{"compound": "clean Ni(111)", "system": "ordered monolayer of the carboxylic acid C7H5F9O2 (R-COOH → RCOO* + ½ H2, R = 1H,1H,2H,2H-perfluorohexyl), Γ = 3.21 molecules nm⁻², 1/cell", "method": "optB88-vdW on rev-vdW-DF2 geometries", "remark": "not checked against measurements", "grafting energy per molecule from the vapour onto the ungrafted surface (favourable when negative) [eV]": -1.60}
{"compound": "bare Au(111)", "system": "ordered monolayer of the carboxylic acid C12H24O2 (R-COOH → RCOO* + ½ H2, R = undecyl), 4.58 molecules per nm², 1 per cell", "method": "rev-vdW-DF2", "remark": "not checked against measurements; without the herringbone reconstruction", "grafting energy per molecule from the vapour onto the ungrafted surface (favourable when negative) [eV]": -0.59, "areal reaction energy ΔE/A (uncoated surface and gas as reference, ΔE < 0 favorable) [eV/nm²]": -2.7, "substrate workfunction (WF) before SAM deposition [eV]": 5.44}
{"compound": "clean TiN(100) surface", "system": "ordered monolayer of the phosphonic acid C6H2F5O3P (R-PO(OH)2 → RPO3H* + ½ H2, R = pentafluorophenyl), Γ = 3.74 molecules nm⁻², 2/cell", "method": "rev-vdW-DF2", "remark": "not checked against measurements", "grafting energy per molecule from the vapour onto the ungrafted surface (favourable when negative) [eV]": -3.43, "areal reaction energy ΔE/A (uncoated surface and gas as reference, ΔE < 0 favorable) [eV/nm²]": -12.8, "substrate workfunction (WF) before SAM deposition [eV]": 3.19}
{"compound": "clean Pt(111)", "system": "ordered monolayer of the carboxylic acid C7HF5O2 (R-COOH → RCOO* + ½ H2, R = pentafluorophenyl), Γ = 3.75 molecules nm⁻², 2/cell", "method": "BEEF-vdW on rev-vdW-DF2 geometries", "remark": "not checked against measurements", "grafting energy per molecule from the vapour onto the ungrafted surface (favourable when negative) [eV]": -0.48, "substrate workfunction (WF) before SAM deposition [eV]": 5.92}